plumbic oxide (PbO2) (space group C2/m); TM; average DOS within approximately ±0.2 eV of the Fermi level 0.154 states/eV per atom